With PBEsol ΔSCF on HSE06 geometries, we obtain for an O atom (bonded to 3 Al at 1.75 to 1.89 Å; 2.7 Å from the defect's centre; 2.6 Å into the amorphous Al2O3 from the interface) at an O vacancy with 2 N in place of 2 O beside it (charge +2; 0.6 Å into the amorphous Al2O3 from the interface) in a stack of a-Al2O3/a-InGaZnO4 stack (remark: atoms' shifts narrowly missed their lab check; one small model of the interface; includes a wider rearrangement of the stack; an unsure alignment; atoms move off their sites) an E_B(O 1s, with defect) − E_B(O 1s, same atom without defect) of 0.32 eV, an initial-state contribution to the O 1s core-level shift relative to the same atom without the defect of 0.31 eV and a final-state component of the O 1s CLS vs. the same atom in the defect-free cell of 0.01 eV.

With hybrid DFT (HSE06), we obtain for an O vacancy defect near the interface of an amorphous SiO2 film with a β-Ga2O3(010) substrate (layer: amorphous SiO2, distance from interface 1: 3.1 Å, bonded atoms: 2 Si) (remark: one site in one model; a nearby site is lower; a lower state of another sort isn't counted; this method missed its lab check) a defect transition energy (+2/0) measured upward from the top of the β-Ga2O3 valence band of 2.11 eV, a transition level below conduction band of β-Ga2O3 (+2/0) of 2.08 eV, a trap energy E_T − E_V for the +2/0 transition, with respect to the a-SiO2 valence band of 2.52 eV and a thermodynamic transition level (+2/0), energy below the conduction band minimum of amorphous SiO2 of 4.95 eV.

Calculations on MoCp2Cl2 adsorbed on Mo(110) precovered with 24.0 B per nm² (periodic surface cell of 1.75 square nanometres) with r2SCAN+rVV10//rev-vdW-DF2 (remark: the same calculation in rev-vdW-DF2 missed its lab check on clean surfaces; an adsorbed state may be short-lived; it may split as it lands; the search may have missed a lower arrangement of the layer; the clean surface was searched harder than the layer; it binds differently on the clean surface) yield a shift in adsorption energy vs. the clean surface (positive if weaker) of 1.49 eV.

With ωB97M-V/SMD//B3LYP-D4 with no outer waters, we obtain for the aqueous conversion of [Sn(NO3)2(H2O)2] (roughly pentagonal pyramidal, singlet, ligand bound by 4 O) to [Sn(NO3)2(H2O)] (seesaw, singlet, ligand bound by 3 O) (balanced by liquid water; ligand, in any protonation state: nitrate) (remark: not checked against measurements) a change in standard Gibbs free energy at 25 °C of -3.6 kJ mol⁻¹.

Calculations on tellurium replacing oxygen (Te_O) in baddeleyite-type hafnium dioxide (charge -1, spin 1/2, on the O site with 3 Hf at a mean 2.08 Å, about C1 symmetry, nucleus: O with 4 Hf at 2.13 to 2.21 Å, 2.13 Å from the atom with the most spin) with DD-PBE0 on HSE06 geometries yield a Fermi contact hyperfine coupling a_iso of ¹⁷O of 0.88 MHz, an anisotropic ¹⁷O hyperfine coupling constant b (A∥ = a + 2b) of -3.20 MHz, a C_Q(¹⁷O) of -1.06 MHz and an atomic spin population (Voronoi partitioning) of 0.043 electrons.

With RPBE//rev-vdW-DF2, we obtain for SiFI3/HfSi(210) (Si termination, lattice parameters b < c < a) (remark: the same calculation in rev-vdW-DF2 missed its lab check on binding energies; an adsorbate has partly split; some starts fell apart, so it may be short-lived) a Gibbs adsorption energy within the harmonic approximation at 200 °C and 10 Pa of -0.07 eV, a Gibbs adsorption energy within the harmonic approximation at 300 °C and 10 Pa of 0.18 eV and a Gibbs adsorption energy within the harmonic approximation at 400 °C and 10 Pa of 0.43 eV.

With r2SCAN+rVV10, we obtain for the TiN/o-Hf0.5Zr0.5O2/TiN stack in short circuit ((001)-oriented Pca2_1 film, Ti-terminated (111) electrodes) (8 cation planes thick, ordered alloy, rock-salt TiN strained to fit the film, abrupt single-domain model, polarization counted from cubic fluorite, with Nb in place of all the outermost cations and 1/2 O added for each outermost cation at its top interface, at the bottom electrode) (remark: this method missed its lab check; includes any change in the interface's bonding) an n-type SBH difference between polarization states (away from minus toward the electrode) of 0.62 eV and a λ_eff of 0.057 Å.

Calculations on C on Se's site in Ge4SeS3 (P-1) (an ordered alloy, in the growth that favours it most, with chemical potentials relative to the elements of 0 eV for C and -0.48 eV for Se) with r2SCAN+rVV10 with HSE06 band edges (remark: not checked against measurements) yield an energy of formation for net charge -2 with the electron chemical potential at the VBM of 4.23 eV and a formation energy ΔE_f with the Fermi level at the center of the bandgap of 2.61 eV.

With r2SCAN on r2SCAN+rVV10 geometries, we obtain for the adsorbed product of the step Co(CO)3(NO) → Co(CO)2(NO)* + CO on β-Si3N4(0001) surface with 6.0 NH2 and 6.0 NH groups per nm² (adsorption density 0.67 nm⁻²) (remark: the product may have lower forms) an adsorbate-induced vacuum level shift relative to the adsorbate-free surface of 1.04 eV.

Calculations on V_Ga near the Al2SiO5/GaN(0001) interface (4.1 Å into the GaN from interface 2 (N-face (000-1) GaN against Al2SiO5), site bonded to 4 N) with hybrid DFT (HSE06) (remark: one site in one model; a nearby site is lower; a lower state of another sort isn't counted; this method missed its lab check) yield an E(-2/-3) − E_V, with E_V of GaN of 2.29 eV, an E_C − E_t (-2/-3, GaN) of 0.92 eV, a trap energy E_T − E_V for the -2/-3 transition, with respect to the a-Al2SiO5 valence band of 3.24 eV and a thermodynamic transition level (-2/-3), energy below the conduction band minimum of amorphous Al2SiO5 of 2.48 eV.

Calculations on an O atom (neighbours In at 2.10 Å (which has 6 O), In at 2.15 Å (5 O), In at 2.19 Å (4 O), In at 2.25 Å (5 O)) in a-InGaZnO (In:Ga:Zn = 2:1:1) (defect-free quenched configuration #7, spectral broadening 1 eV, measured ZnO peak used as the energy calibration standard) with r2SCAN with a full core hole (remark: such values missed their lab check; a learned potential made the glass) yield a leading-edge position of the O K-edge XAS at σ_abs = 0.25 Mb of 531.68 eV, an absorption-weighted mean photon energy ⟨E⟩ at the O K edge from 528 to 548 eV of 538.48 eV, an oxygen K-edge absorption peak energy (1st of 4 peaks) of 533.2 eV, an absorption peak position E_peak at the O K edge (peak 2 of 4) of 537.7 eV, an O K-edge absorption peak energy (3rd of 4 peaks) of 543.3 eV and a location of the 4th of 4 maxima in the O K-edge absorption cross-section of 545.3 eV.

With PBE0-D3(BJ)//ωB97X-D3(BJ), we obtain for the gas-phase conversion of TaH3Br2 to TaH4Br via protonolysis by H2 with release of HBr (remark: the same calculation in ωB97M-V missed its lab check on transition metals' reaction enthalpies) a ΔH_r(T = 298 K) of 195.1 kJ mol⁻¹.

With hybrid DFT (HSE06), we obtain for S on C's site next to a vacancy of Si in 4H-SiC (P63mc) (4H polytype, charge 0, spin 1, on the hexagonal site of C and the hexagonal site of Si, about Cs symmetry, nucleus: Si with 4 C at 1.83 to 1.91 Å, 1.83 Å from the atom with the most spin, mean of 2 alike, the lower in isotropic coupling's size of 2 such) an atomic spin population (Voronoi partitioning) of 0.009 electrons, a net s-electron spin within the atom's projector augmented-wave sphere of -0.003 electrons, a N_p↑ − N_p↓ in the atom's PAW sphere of -0.005 electrons and a d-projected spin magnetization within the atom's PAW sphere of 0.009 electrons.

With r2SCAN ΔSCF on r2SCAN+rVV10 geometries, we obtain for a C atom (in C9H24HfN3; bonded to 2 H, N and C; one of 3 alike) of the adsorbed product of the step O-H* + Hf(NEtMe)4 → O-Hf(NEtMe)3* + HNEtMe on chlorinated α-Al2O3(0001) (5.1 terminal Cl/nm², 5.1 bridging OH/nm²) (adsorption density 0.73 nm⁻²) (remark: its lab check passed, but had no case like this; the product may have lower forms) an E_B(C 1s) (adsorbate-free surface E_vac = 0, calibrated to one experimental line) of 292.30 eV.

With DFT (r2SCAN), we obtain for GaN (wurtzite), Mg content 37.5% and W content 12.5% of cation sites (no applied stress, one quasirandom Ga24Mg18W6N48 supercell, single-domain homogeneous reversal by way of the h-BN-type structure) (remark: not checked against measurements; an electronic state is unsure) an activation barrier for ferroelectric switching of 130.8 meV per formula unit, an energy of the switched state referenced to the as-built state, dopants staying on the same sites of 17.0 meV per formula unit and a spontaneous polarization P_s (half the switched charge along c) of 116.5 μC/cm².

With harmonic transition-state theory on r2SCAN+rVV10//rev-vdW-DF2, we obtain for the reaction NiCp2* → Ni(Cp)* + (Cp)* on Ni(111) (remark: the same calculation in rev-vdW-DF2 missed its lab check on barriers; the path may rise further; only an estimate, as no saddle converged) a lg(k_fwd/s⁻¹) at 200 °C of 7.4, a lg(k_fwd/s⁻¹) at 300 °C of 8.1, a lg(k_fwd/s⁻¹) at 400 °C of 8.7, a log10(k_rev/s⁻¹) at 300 °C, per site at unit coverages of -6.9 and a reactive sticking coefficient at 300 °C (log10) of 0.0.